interstitial O near the interface of amorphous Al2O3 on amorphous InGa3Zn2O8, 0.2 Å into the amorphous InGa3Zn2O8 from interface 1, bonded to 1 O at charge +2, bonded to 2 Ga + 2 Zn at charge -2 by HISS (remark: one site in one model; a metastable level in HSE06; includes a wider rearrangement of the stack; its depth differs with its charge; the same calculation in HSE06 missed its lab check) -> E(+1/-1) − EV, with EV of amorphous InGa3Zn2O8 2.46 eV